Relaxed structures from a DFT study of a Ge dangling bond (backed by three Ge) near the interface of HfO2 on Ge(001)

They can include metastable forms and reference structures, such as a clean host or a free molecule. Learned potentials proposed many of the starting structures, and made any amorphous part.

A reaction's end (FGe88H5Hf37O86), relaxed in r2SCAN:
217
Lattice="11.3521 0 0 0 11.3521 0 -0.0988 -0.4446 27.7928" pbc="T T T"
Ge 3.369 4.929 0.541
Ge 5.877 7.932 0.514
Ge 11.153 8.727 0.492
Ge 0.34 2.361 0.552
Ge 8.182 5.532 0.598
Ge 2.668 0.009 0.671
Ge 5.199 3.188 0.718
Ge 8.838 11.224 0.714
Ge 9.862 7.013 1.729
Ge 7.099 9.763 1.736
Ge 1.491 4.09 1.876
Ge 4.2 6.845 1.91
Ge 4.23 1.349 1.964
Ge 1.331 9.862 2.035
Ge 10.086 1.348 2.136
Ge 6.968 4.096 2.109
Ge 11.335 5.58 3.166
Ge 5.695 11.205 3.227
Ge 2.809 8.367 3.289
Ge 8.508 8.407 3.274
Ge 2.796 2.686 3.43
Ge 8.517 2.728 3.41
Ge 5.642 5.604 3.481
Ge 0.039 11.235 3.565
Ge 7.089 1.243 4.732
Ge 9.957 4.214 4.735
Ge 1.384 6.948 4.691
Ge 4.266 9.817 4.699
Ge 4.221 4.127 4.811
Ge 7.101 7.049 4.788
Ge 9.885 9.786 4.797
Ge 1.448 1.328 4.917
Ge -0.008 8.367 6.147
Ge 5.685 2.7 6.152
Ge -0.007 2.79 6.218
Ge 2.8 5.571 6.158
Ge 8.532 5.622 6.175
Ge 5.674 8.452 6.188
Ge 2.897 11.228 6.217
Ge 8.494 11.233 6.188
Ge 7.096 4.159 7.549
Ge 4.309 1.318 7.632
Ge 9.905 1.335 7.585
Ge 1.426 4.2 7.633
Ge 4.221 7.004 7.558
Ge 9.945 7.012 7.632
Ge 1.414 9.797 7.56
Ge 7.1 9.852 7.627
Ge -0.006 -0.112 8.957
Ge 2.873 2.771 9.01
Ge 8.518 2.786 8.996
Ge 0.013 5.611 9.045
Ge 5.655 5.584 8.955
Ge 2.81 8.399 8.999
Ge 8.544 8.465 9.044
Ge 5.725 -0.084 9.053
Ge 1.414 1.319 10.332
Ge 7.146 1.37 10.441
Ge 9.962 4.176 10.428
Ge 7.075 7.013 10.357
Ge 4.252 9.82 10.366
Ge 4.264 4.218 10.461
Ge 1.386 7.048 10.49
Ge 9.972 9.889 10.502
Ge 2.838 -0.084 11.712
Ge 0.036 2.701 11.791
Ge 5.713 2.773 11.835
Ge 8.541 5.669 11.765
Ge 5.639 8.394 11.779
Ge 8.616 0.044 11.91
Ge 2.762 5.593 11.887
Ge 0.03 8.489 11.988
Ge 4.171 1.369 13.125
Ge 7.062 9.938 13.082
Ge 7.299 4.102 13.171
Ge 1.332 4.145 13.27
Ge 4.195 7.006 13.269
Ge 9.918 7.017 13.349
Ge 1.535 9.97 13.32
Ge 10.1 1.386 13.436
Ge 5.904 5.669 14.308
Ge 5.516 -0.129 14.437
Ge 10.85 5.115 14.527
Ge 8.218 8.39 14.536
Ge 2.697 2.611 14.621
Ge 9.154 3.317 14.637
O 6.791 7.252 14.709
Ge 3.197 8.783 14.656
Ge 0.415 0.193 14.878
O 4.374 10.076 15.256
H 6.297 0.55 15.574
O 1.627 1.423 15.572
O 3.842 3.244 15.728
H -0.046 5.386 15.947
O 5.857 5.272 16.038
O 2.998 5.805 16.266
O 2.551 8.551 16.25
O 8.043 8.861 16.252
O 11.009 10.823 16.251
O 8.758 3.051 16.354
O 8.465 5.978 16.674
Hf 6.592 7.164 16.858
O 11.277 7.966 17.033
O 4.987 8.161 17.157
O 4.29 0.66 17.414
Hf 4.021 4.508 17.364
Hf 1.804 6.954 17.411
O 8.02 0.59 17.505
O 5.782 3.102 17.497
Hf 7.498 4.22 17.466
Hf 4.043 9.883 17.574
O 2.082 10.67 17.588
O 2.287 3.332 17.875
O 0.235 5.68 17.887
Hf 2.355 1.282 17.959
Hf 0.254 9.77 17.968
Hf 6.175 1.213 18.055
Hf 8.106 9.914 18.117
Hf 9.809 6.784 18.186
O 6.102 10.367 18.203
O 5.799 5.712 18.362
Hf 9.676 1.618 18.543
O 7.631 7.777 18.522
O 0.436 1.328 18.629
O 9.879 10.922 18.649
O 2.8 5.666 18.786
O 1.851 8.368 18.883
O 7.982 2.762 19.002
O 10.422 3.549 18.956
O 8.267 5.3 18.971
O 9.913 8.664 19.025
Hf 0.956 4.234 19.136
O 3.986 9.917 19.589
O 2.793 1.09 19.924
O 4.191 3.721 19.901
Hf 6.762 6.499 19.939
O 5.74 0.995 19.96
O 0.552 10.313 20.022
O 10.173 6.179 20.097
O 7.833 10.252 20.14
Hf 9.087 4.148 20.478
O 5.974 8.226 20.535
O 9.993 1.414 20.628
O 1.191 2.927 20.723
Hf 2.403 9.146 20.728
Hf 9.774 10.009 20.706
Hf 5.767 10.291 20.669
Hf 3.387 5.442 20.769
Hf 0.843 0.916 20.88
O 1.261 5.444 20.857
Hf 4.392 2.1 21.005
O 7.81 5.499 21.347
O 3.305 7.391 21.266
O 5.332 5.827 21.447
O 9.403 8.379 21.824
O 10.481 4.394 21.912
Hf 10.915 6.62 21.9
O 0.787 8.294 21.969
O 4.121 9.584 22.029
O 8.122 3.12 22.092
O 1.895 10.848 22.072
O 5.301 0.356 22.34
O 10.707 10.952 22.287
Hf 5.065 7.788 22.381
O 8.099 0.243 22.535
O 5.334 3.152 22.542
Hf 0.993 3.931 22.506
O 3.004 4.464 22.476
O 3.143 1.827 22.571
Hf 9.404 1.639 22.659
O 6.662 9.294 22.722
Hf 6.713 4.57 22.79
O 0.25 1.923 22.934
O 6.746 6.786 23.339
Hf 3.492 -0.11 23.407
O 9.536 6.424 23.417
Hf 0.559 9.718 23.421
O 0.773 5.809 23.484
Hf 8.352 8.176 23.613
Hf 6.645 -0.304 23.824
Hf 3.764 3.295 24.003
O 2.421 9.595 24.197
O 4.607 7.57 24.333
O 10.281 8.896 24.399
O 1.668 3.569 24.549
O 4.904 4.879 24.544
O 9.757 3.434 24.558
O 9.71 0.945 24.674
O 7.409 4.661 24.691
O 4.873 10.462 24.738
O 2.499 1.034 24.828
Hf 0.685 1.624 24.939
O 7.213 1.552 24.941
O 7.976 9.876 24.877
H 6.334 1.981 25.083
Hf 9.329 5.428 25.106
O 0.31 10.933 25.137
F 4.838 2.087 25.176
Hf 6.086 6.365 25.262
Hf 1.431 5.655 25.402
O 8.1 7.076 25.48
Hf 3.603 8.817 25.619
Hf 9.759 10.448 25.616
O 2.2 7.397 25.844
Hf 8.866 2.351 25.934
O 11.018 5.684 26.179
O 10.929 2.229 26.718
O 2.747 4.686 26.696
O 5.229 7.797 26.675
O 8.663 0.426 27.034
O 8.661 4.118 27.022
H 0.428 7.912 27.002
H 5.684 2.333 27.166
O 3.31 9.907 27.282
O 6.726 6.045 27.634
O 9.914 9.613 27.62
O 1.434 0.747 27.718

A reaction's end (FGe88H5Hf37O86), relaxed in r2SCAN:
217
Lattice="11.3521 0 0 0 11.3521 0 -0.0988 -0.4446 27.7928" pbc="T T T"
Ge 11.076 8.853 0.401
Ge 0.477 2.479 0.453
Ge 8.188 5.553 0.511
Ge 5.887 7.992 0.489
Ge 2.709 0.022 0.61
Ge 3.351 5.075 0.641
Ge 8.756 0.041 0.67
Ge 5.244 3.337 0.813
Ge 9.861 7.061 1.651
Ge 7.127 9.815 1.719
Ge 4.282 1.362 1.902
Ge 1.541 4.112 1.944
Ge 10.141 1.464 2.018
Ge 4.247 6.952 1.957
Ge 1.316 9.911 1.965
Ge 7.063 4.194 2.158
Ge 11.339 5.633 3.138
Ge 8.53 8.44 3.242
Ge 5.72 11.231 3.212
Ge 2.793 8.439 3.277
Ge 2.875 2.707 3.431
Ge 8.584 2.769 3.401
Ge 0.036 -0.042 3.483
Ge 5.676 5.671 3.506
Ge 7.123 1.279 4.705
Ge 9.986 4.266 4.735
Ge 1.389 6.991 4.673
Ge 4.268 9.867 4.691
Ge 4.264 4.166 4.82
Ge 7.139 7.108 4.798
Ge 9.91 9.837 4.752
Ge 1.471 1.349 4.881
Ge 5.722 2.726 6.148
Ge 2.808 5.602 6.144
Ge 0 8.41 6.127
Ge 2.899 -0.095 6.213
Ge 8.508 -0.095 6.169
Ge 0.024 2.82 6.197
Ge 8.548 5.657 6.179
Ge 5.68 8.491 6.181
Ge 4.321 1.345 7.619
Ge 9.924 1.358 7.565
Ge 1.442 4.225 7.629
Ge 7.118 4.183 7.553
Ge 4.231 7.028 7.55
Ge 9.959 7.048 7.624
Ge 1.422 9.82 7.557
Ge 7.107 9.884 7.624
Ge -0.002 -0.093 8.952
Ge 2.883 2.786 9.006
Ge 8.532 2.796 8.994
Ge 0.013 5.628 9.04
Ge 5.657 5.595 8.951
Ge 2.811 8.411 8.997
Ge 8.546 8.485 9.039
Ge 5.719 -0.064 9.054
Ge 1.418 1.333 10.333
Ge 7.081 7.021 10.348
Ge 7.147 1.382 10.441
Ge 9.969 4.183 10.432
Ge 4.242 9.833 10.372
Ge 4.269 4.222 10.463
Ge 1.384 7.057 10.49
Ge 9.975 9.903 10.5
Ge 2.81 -0.087 11.732
Ge 0.04 2.702 11.806
Ge 5.708 2.771 11.848
Ge 8.532 5.663 11.766
Ge 5.639 8.398 11.767
Ge 8.613 0.05 11.909
Ge 2.753 5.586 11.879
Ge 0.019 8.49 11.993
Ge 4.157 1.358 13.137
Ge 7.065 9.931 13.074
Ge 7.293 4.1 13.186
Ge 4.193 6.996 13.239
Ge 1.329 4.15 13.29
Ge 9.905 7.009 13.347
Ge 10.088 1.383 13.448
Ge 1.498 9.97 13.359
Ge 5.88 5.659 14.31
Ge 5.509 -0.156 14.432
Ge 10.842 5.12 14.544
Ge 8.198 8.369 14.533
Ge 2.675 2.592 14.637
Ge 3.193 8.757 14.629
Ge 9.154 3.316 14.652
O 6.763 7.244 14.706
Ge 0.341 0.167 14.955
O 4.409 10.006 15.245
H 6.305 0.528 15.559
O 1.587 1.405 15.591
O 3.821 3.166 15.773
O 5.814 5.261 16.034
H -0.056 5.397 15.965
O 2.567 8.512 16.225
O 8.027 8.826 16.245
O 2.976 5.741 16.28
O 8.782 3.027 16.369
O 10.914 10.889 16.375
O 8.447 5.948 16.675
Hf 6.577 7.139 16.86
O -0.043 7.974 17.057
O 4.921 8.042 17.225
O 4.253 0.6 17.333
Hf 4.026 4.469 17.383
Hf 1.82 6.945 17.419
O 8.047 0.555 17.492
O 5.815 3.048 17.472
Hf 7.519 4.2 17.499
Hf 4.019 9.808 17.553
O 2.054 10.617 17.572
Hf 6.147 1.122 17.934
Hf 2.35 1.243 17.879
O 2.27 3.301 17.892
O 0.261 5.681 17.899
Hf 0.216 9.761 18.075
Hf 8.133 9.883 18.116
O 6.078 10.3 18.064
Hf 9.823 6.788 18.198
O 5.866 5.629 18.369
Hf 9.69 1.621 18.528
O 7.612 7.741 18.515
O 0.447 1.235 18.65
O 2.829 5.655 18.801
O 10.489 3.544 18.924
O 1.838 8.333 18.92
O 9.831 8.7 18.934
O 9.805 10.971 18.891
O 8.045 2.77 19.017
O 8.348 5.285 18.984
Hf 0.996 4.246 19.159
O 3.947 9.885 19.58
O 5.722 0.946 19.842
O 2.819 1.086 19.849
O 4.21 3.714 19.828
Hf 6.803 6.465 19.933
O 10.24 6.238 20.121
O 7.684 10.141 20.084
O 0.572 10.256 20.078
Hf 9.164 4.093 20.473
O 5.924 8.159 20.513
Hf 5.705 10.232 20.618
O 10.062 1.592 20.669
Hf 0.868 0.887 20.8
O 1.221 2.907 20.756
Hf 3.424 5.421 20.78
Hf 2.376 9.098 20.767
Hf 4.412 2.074 20.89
O 1.313 5.431 20.892
Hf 9.531 10.198 20.911
O 7.882 5.475 21.342
O 3.332 7.347 21.299
O 5.384 5.772 21.444
O 10.513 4.38 21.946
Hf 10.936 6.651 21.948
O 9.442 8.449 21.906
O 8.138 3.059 22.051
O 0.833 8.326 22.119
O 4.109 9.528 22.066
O 1.944 10.851 22.064
O 5.402 0.279 22.226
O 10.795 -0.212 22.303
O 8.299 0.053 22.255
O 5.361 3.143 22.448
Hf 5.124 7.739 22.4
O 3.211 1.738 22.485
Hf 1.053 3.943 22.533
O 3.093 4.375 22.479
Hf 9.526 1.708 22.748
Hf 6.773 4.505 22.714
O 6.703 9.181 22.729
O 0.272 2.059 23.203
Hf 3.614 -0.139 23.325
O 6.732 6.652 23.4
O 0.82 5.805 23.468
O 9.564 6.397 23.461
Hf 0.549 9.848 23.455
Hf 6.812 -0.232 23.738
Hf 8.347 8.111 23.693
Hf 3.879 3.166 23.953
O 4.555 7.452 24.329
O 10.271 9.046 24.444
O 2.358 9.882 24.369
O 8.838 0.834 24.549
O 9.454 3.225 24.495
O 6.42 1.634 24.596
O 1.848 3.667 24.567
O 4.961 10.381 24.63
O 7.312 4.438 24.701
O 4.821 4.709 24.807
O 3.034 1.371 24.911
O 7.88 9.756 24.937
O 0.097 -0.042 25.039
Hf 1.071 1.762 25.115
Hf 9.343 5.25 25.112
Hf 6.023 6.261 25.306
Hf 1.478 5.715 25.394
O 8.086 6.876 25.502
Hf 7.903 2.441 25.593
Hf 3.651 8.853 25.56
Hf 9.595 10.612 25.58
O 2.163 7.51 25.74
O 11.022 5.659 26.094
O -0.023 2.542 26.631
O 5.231 7.803 26.642
H 5.48 -0.236 26.866
O 8.597 4.132 26.936
O 2.657 4.888 26.85
H 0.297 8.043 26.878
O 8.453 0.579 26.992
F 6.096 2.635 27.047
O 3.382 9.886 27.269
H 5.983 0.022 27.352
O 1.543 0.791 27.592
O 6.654 6.035 27.65
O 9.846 9.782 27.575

A reaction's end (FGe88H5Hf37O86), relaxed in r2SCAN:
217
Lattice="11.3521 0 0 0 11.3521 0 -0.0988 -0.4446 27.7928" pbc="T T T"
Ge 11.057 8.846 0.414
Ge 0.391 2.498 0.477
Ge 8.177 5.537 0.513
Ge 5.87 7.974 0.488
Ge 8.721 0.043 0.625
Ge 2.669 0.055 0.59
Ge 5.144 3.261 0.648
Ge 3.336 5.03 0.683
Ge 9.833 7.057 1.656
Ge 7.082 9.829 1.679
Ge 4.235 1.383 1.893
Ge 10.086 1.433 2.031
Ge 1.489 4.114 1.962
Ge 6.952 4.129 2.041
Ge 4.225 6.925 1.959
Ge 1.287 9.931 1.957
Ge 11.299 5.634 3.148
Ge 8.483 8.445 3.22
Ge 5.676 11.238 3.184
Ge 8.511 2.774 3.35
Ge 2.77 8.44 3.256
Ge 2.808 2.674 3.433
Ge 5.655 5.622 3.471
Ge -0.008 11.29 3.493
Ge 7.087 1.273 4.684
Ge 9.924 4.253 4.71
Ge 1.365 6.992 4.662
Ge 9.867 9.816 4.75
Ge 4.238 9.864 4.672
Ge 4.224 4.143 4.796
Ge 7.102 7.078 4.766
Ge 1.417 1.333 4.89
Ge 5.685 2.711 6.134
Ge 2.783 5.592 6.126
Ge 11.322 8.398 6.122
Ge 11.317 2.808 6.183
Ge 8.511 5.646 6.166
Ge 5.645 8.469 6.151
Ge 2.863 11.241 6.204
Ge 8.471 11.25 6.154
Ge 7.087 4.168 7.542
Ge 4.203 7.018 7.54
Ge 4.287 1.328 7.604
Ge 9.886 1.344 7.564
Ge 1.407 4.208 7.6
Ge 9.932 7.027 7.612
Ge 1.394 9.804 7.555
Ge 7.072 9.863 7.597
Ge -0.028 -0.106 8.949
Ge 5.63 5.581 8.939
Ge 5.686 -0.088 9.032
Ge 2.848 2.771 8.986
Ge 8.502 2.784 8.993
Ge -0.008 5.606 9.023
Ge 2.786 8.399 8.997
Ge 8.519 8.471 9.016
Ge 1.4 1.317 10.33
Ge 7.06 7.008 10.331
Ge 7.109 1.357 10.42
Ge 4.236 4.206 10.445
Ge 9.96 4.165 10.428
Ge 4.22 9.823 10.376
Ge 1.361 7.029 10.479
Ge 9.947 9.88 10.485
Ge 2.798 -0.088 11.746
Ge 8.525 5.661 11.744
Ge 0.03 2.679 11.815
Ge 5.68 2.757 11.826
Ge 5.621 8.375 11.76
Ge 8.573 0.023 11.883
Ge 2.739 5.569 11.879
Ge -0.003 8.461 11.972
Ge 7.283 4.085 13.137
Ge 7.045 9.903 13.069
Ge 4.158 1.357 13.166
Ge 4.188 6.972 13.242
Ge 1.323 4.138 13.308
Ge 9.891 6.991 13.347
Ge 1.484 9.922 13.335
Ge 10.045 1.342 13.418
Ge 5.892 5.63 14.301
Ge 5.502 -0.185 14.44
Ge 10.814 5.093 14.546
Ge 8.185 8.352 14.537
Ge 9.123 3.286 14.611
Ge 3.181 8.732 14.638
Ge 2.625 2.541 14.68
O 6.757 7.214 14.703
Ge 0.272 0.079 14.894
O 4.379 9.997 15.247
O 1.486 1.336 15.525
H 6.312 0.48 15.568
O 5.842 5.186 16.018
H 11.262 5.356 15.971
O 3.532 2.845 16.125
O 2.569 8.456 16.236
O 7.992 8.8 16.249
O 8.715 3 16.32
O 10.892 10.78 16.322
O 2.993 5.634 16.366
O 8.453 5.924 16.672
Hf 6.564 7.102 16.855
O -0.013 7.912 17.037
O 4.944 8.057 17.201
O 4.316 0.533 17.346
Hf 1.82 6.901 17.44
O 8.064 0.493 17.483
O 5.768 3.018 17.507
Hf 7.483 4.169 17.464
O 2.072 10.645 17.549
Hf 3.971 4.398 17.552
Hf 4.009 9.8 17.583
Hf 2.414 1.311 17.709
O 0.244 5.646 17.929
Hf 6.196 1.096 17.973
Hf 0.239 9.712 18.035
O 2.186 3.331 18.111
Hf 8.154 9.812 18.142
Hf 9.81 6.72 18.205
O 6.097 10.271 18.197
O 5.816 5.613 18.363
Hf 9.723 1.548 18.494
O 7.595 7.697 18.52
O 0.49 1.202 18.565
O 9.857 10.887 18.799
O 2.79 5.675 18.902
O 1.872 8.336 18.9
O 9.848 8.614 18.887
O 8.021 2.7 18.974
O 10.446 3.469 18.963
O 8.304 5.244 18.966
Hf 0.887 4.27 19.296
O 3.959 9.887 19.602
O 2.875 1.121 19.749
O 5.75 0.961 19.877
O 4.234 3.753 19.868
Hf 6.765 6.429 19.931
O 0.556 10.21 20.07
O 7.76 10.17 20.119
O 10.222 6.113 20.183
Hf 9.049 4.014 20.461
O 5.958 8.156 20.514
O 10.078 1.354 20.582
Hf 5.763 10.232 20.601
Hf 0.992 0.855 20.654
O 1.254 2.871 20.825
Hf 2.42 9.101 20.764
Hf 4.416 2.079 20.893
Hf 3.394 5.427 20.857
Hf 9.617 10.356 20.909
O 1.237 5.441 21.022
O 7.839 5.43 21.333
O 3.345 7.358 21.331
O 5.358 5.774 21.475
O 10.446 3.885 21.907
Hf 10.973 6.744 21.938
O 9.542 8.559 21.895
O 8.05 3.002 22.041
O 2.027 10.846 21.99
O 0.9 8.316 22.136
O 4.183 9.549 22.074
O 5.449 0.314 22.245
O 8.376 0.137 22.3
O 10.9 -0.144 22.351
Hf 5.162 7.759 22.405
O 3.224 1.735 22.489
O 5.336 3.143 22.492
O 3.037 4.385 22.543
Hf 1.011 3.878 22.628
Hf 9.678 1.833 22.715
O 6.745 9.239 22.715
Hf 6.769 4.489 22.76
Hf 3.677 -0.12 23.322
O 9.527 6.429 23.349
O 0.354 2.039 23.395
O 6.766 6.709 23.373
Hf 0.607 9.879 23.444
O 0.613 5.697 23.53
Hf 8.381 8.198 23.636
Hf 6.9 -0.144 23.695
Hf 3.869 3.201 23.982
O 4.584 7.481 24.323
O 2.451 9.861 24.292
O 9.543 3.383 24.421
O 10.341 9.05 24.427
O 9.225 0.939 24.559
O 6.699 1.654 24.713
O 1.872 3.677 24.669
O 7.379 4.548 24.716
O 5.033 10.494 24.728
O 4.883 4.728 24.788
O 3.122 1.393 24.933
O 7.979 9.876 24.875
O 0.286 -0.138 25.123
Hf 9.36 5.37 25.057
Hf 1.144 1.714 25.246
Hf 6.079 6.307 25.292
Hf 1.414 5.678 25.453
O 8.126 6.999 25.462
Hf 8.245 2.429 25.624
Hf 3.6 8.8 25.571
Hf 9.72 10.624 25.578
O 2.122 7.488 25.656
H 5.428 10.912 26.094
O 10.973 5.707 26.181
O 11.191 2.489 26.636
O 5.194 7.796 26.649
O 8.608 4.112 26.941
O 2.586 4.955 26.927
H 0.277 8.045 26.89
F 5.759 -0.252 27.024
O 8.575 0.629 26.961
H 5.521 2.48 27.019
O 3.196 9.867 27.211
O 1.547 0.891 27.577
O 6.691 6.067 27.599
O 9.839 9.778 27.573

A reaction's end (FGe88H5Hf37O86), relaxed in r2SCAN:
217
Lattice="11.3521 0 0 0 11.3521 0 -0.0988 -0.4446 27.7928" pbc="T T T"
F 8.091 2.607 0.223
Ge 0.282 2.392 0.527
Ge 8.134 5.529 0.503
Ge 5.831 7.965 0.523
Ge 11.168 8.649 0.539
Ge 2.588 0.026 0.627
Ge 5.068 3.217 0.642
Ge 3.239 4.955 0.603
Ge 8.855 11.117 0.661
Ge 9.809 6.972 1.723
Ge 7.085 9.753 1.741
Ge 4.17 1.356 1.918
Ge 1.418 4.068 1.938
Ge 4.143 6.869 1.905
Ge 6.904 4.085 1.991
Ge 1.292 9.878 2.038
Ge 10.023 1.332 2.071
Ge 11.268 5.568 3.188
Ge 5.66 11.225 3.191
Ge 8.454 2.734 3.331
Ge 2.778 8.395 3.285
Ge 8.474 8.381 3.272
Ge 2.757 2.661 3.439
Ge 5.617 5.596 3.422
Ge -0.014 11.259 3.537
Ge 7.056 1.263 4.697
Ge 9.885 4.19 4.718
Ge 1.345 6.958 4.67
Ge 4.243 9.833 4.682
Ge 4.194 4.136 4.776
Ge 7.053 7.032 4.769
Ge 9.855 9.788 4.772
Ge 1.402 1.315 4.917
Ge 5.655 2.712 6.127
Ge 2.771 5.578 6.127
Ge 11.314 8.375 6.131
Ge 11.302 2.791 6.199
Ge 8.489 5.616 6.161
Ge 5.647 8.457 6.165
Ge 2.867 11.228 6.207
Ge 8.46 11.243 6.152
Ge 7.063 4.161 7.539
Ge 4.192 7.009 7.533
Ge 1.388 9.796 7.548
Ge 4.281 1.329 7.608
Ge 9.873 1.333 7.565
Ge 1.394 4.208 7.601
Ge 9.914 7.013 7.606
Ge 7.074 9.862 7.598
Ge -0.029 -0.106 8.937
Ge 5.626 5.594 8.936
Ge 5.702 -0.075 9.027
Ge 2.844 2.783 8.982
Ge 8.494 2.79 8.978
Ge -0.008 5.62 9.021
Ge 2.79 8.401 8.983
Ge 8.522 8.479 9.014
Ge 1.397 1.326 10.309
Ge 7.052 7.032 10.325
Ge 4.234 9.829 10.345
Ge 7.125 1.374 10.421
Ge 4.234 4.227 10.437
Ge 9.948 4.181 10.403
Ge 1.369 7.052 10.474
Ge 9.954 9.894 10.482
Ge 2.827 -0.072 11.693
Ge 8.53 5.694 11.72
Ge 0.026 2.706 11.773
Ge 5.685 2.78 11.802
Ge 5.625 8.409 11.762
Ge 8.603 0.052 11.887
Ge 2.748 5.603 11.877
Ge 0.023 8.502 11.968
Ge 4.162 1.375 13.114
Ge 7.279 4.124 13.104
Ge 7.049 9.954 13.067
Ge 1.322 4.149 13.258
Ge 4.184 7.023 13.258
Ge 9.911 7.027 13.316
Ge 1.532 9.983 13.307
Ge 10.089 1.39 13.416
Ge 5.907 5.682 14.277
Ge 5.513 -0.114 14.435
Ge 10.828 5.12 14.497
Ge 8.223 8.407 14.504
Ge 2.692 2.617 14.614
Ge 9.119 3.335 14.56
O 6.793 7.269 14.686
Ge 3.197 8.803 14.658
Ge 0.42 0.206 14.868
O 4.381 10.088 15.27
H 6.291 0.576 15.569
O 1.63 1.431 15.578
O 3.84 3.245 15.725
H 11.281 5.383 15.919
O 5.888 5.27 16.01
O 8.062 8.874 16.23
O 11.051 10.805 16.248
O 8.667 3.083 16.256
O 3.032 5.805 16.271
O 2.566 8.547 16.255
O 8.491 6.009 16.646
Hf 6.622 7.177 16.823
O -0.025 7.94 17.022
O 5.008 8.153 17.167
Hf 4.049 4.508 17.348
O 4.325 0.674 17.449
Hf 7.492 4.232 17.423
Hf 1.848 6.944 17.418
O 8.081 0.606 17.541
O 5.779 3.102 17.519
Hf 4.096 9.885 17.596
O 2.125 10.669 17.605
O 2.34 3.325 17.913
O 0.286 5.661 17.887
Hf 0.302 9.752 17.944
Hf 2.401 1.275 17.979
Hf 6.223 1.216 18.078
Hf 8.137 9.915 18.096
O 6.155 10.384 18.129
Hf 9.852 6.758 18.159
O 5.812 5.707 18.331
O 7.639 7.797 18.506
Hf 9.713 1.593 18.627
O 0.477 1.329 18.684
O 9.933 10.893 18.65
O 2.846 5.644 18.828
O 10.449 3.538 18.927
O 8.289 5.318 18.917
O 1.911 8.363 18.875
O 8.002 2.78 18.977
O 9.962 8.625 19.009
Hf 0.982 4.214 19.145
O 4.06 9.922 19.616
O 2.844 1.099 19.945
Hf 6.761 6.525 19.892
O 5.799 0.97 19.991
O 4.236 3.713 20.038
O 0.606 10.303 20.005
O 10.217 6.12 20.078
O 7.886 10.25 20.143
Hf 9.085 4.157 20.412
O 5.97 8.222 20.538
O 10.007 1.442 20.674
Hf 2.446 9.148 20.7
Hf 9.84 9.971 20.675
O 1.2 2.916 20.762
Hf 3.369 5.417 20.831
Hf 5.861 10.289 20.769
Hf 0.852 0.91 20.899
O 1.27 5.4 20.89
Hf 4.434 2.053 21.042
O 7.836 5.554 21.278
O 3.326 7.38 21.274
O 5.338 5.805 21.454
O 9.407 8.347 21.784
O 10.426 4.325 21.925
Hf 10.863 6.624 21.906
O 0.786 8.272 21.913
O 8.04 3.148 21.98
O 4.133 9.586 22.054
O 1.915 10.831 22.063
O 10.726 10.915 22.267
O 5.307 0.38 22.391
Hf 5.081 7.794 22.395
O 3.095 1.772 22.529
Hf 0.93 3.933 22.525
O 8.067 0.393 22.616
O 2.981 4.469 22.639
O 5.258 3.169 22.723
Hf 6.726 4.563 22.657
O 6.659 9.338 22.684
Hf 9.393 1.777 22.78
O 0.248 1.92 23.024
O 6.715 6.814 23.312
Hf 3.53 -0.164 23.389
O 9.45 6.387 23.376
Hf 0.588 9.677 23.37
O 0.702 5.811 23.46
Hf 8.334 8.174 23.562
Hf 6.695 -0.169 23.957
Hf 3.576 3.13 24.021
O 2.452 9.588 24.17
O 4.543 7.4 24.336
O 10.339 8.838 24.337
O 9.446 3.337 24.465
O 1.561 3.588 24.585
O 7.171 4.714 24.596
O 9.743 0.924 24.74
O 4.872 10.441 24.747
O 8.038 9.861 24.799
O 2.749 1.314 24.881
Hf 0.698 1.607 25.039
O 7.029 1.506 25.088
Hf 9.239 5.296 25.052
O 0.424 10.943 25.085
O 4.776 4.482 25.215
H 5.605 3.971 25.298
Hf 6.121 6.424 25.3
Hf 1.328 5.682 25.409
O 8.037 7.079 25.441
Hf 3.585 8.786 25.622
Hf 9.837 10.386 25.569
O 2.145 7.416 25.801
Hf 8.607 2.17 26.062
O 10.888 5.711 26.09
O 10.89 2.282 26.689
O 5.234 7.88 26.663
O 8.557 4.29 26.814
O 2.422 4.75 26.841
O 8.676 0.138 26.895
H 5.396 2.342 27.029
H 0.52 7.791 27.11
O 3.192 9.916 27.214
O 1.388 0.79 27.632
O 6.669 6.097 27.602
O 9.969 9.506 27.592
